r²SCAN run on CaZnGa3 in I4mm, (100) surface, 8.3 Å film finished: E_vac − EF = 4.03 eV
MACE-MPA-0 (machine-learned potential) run on Ba2SrAl2SnO9 in P-3m1 finished: C44 = 67.54 GPa, maximum phonon frequency at Γ (simulation cell) = 628.3 cm⁻¹, ΔE_mix vs. P-3m1 Sr3Al2SnO9 and P-3m1 Ba3Al2SnO9 = -0.062 meV/atom, ν (Hill average) = 0.282, polycrystalline P-wave velocity = 6.349 km/s, transverse wave speed cT in a polycrystalline solid = 3.501 km/s
r²SCAN run on AgCuIn4 in Cccm, In_{Ag}^{×} center, 36-atom supercell finished: density of states N(E) averaged over approximately EF ± 0.4 eV = 0.349 states/eV per atom
SCAN+rVV10 run on CaTi2Ga4 in I4/mmm finished: average volume per atom = 17.6 Å^3/atom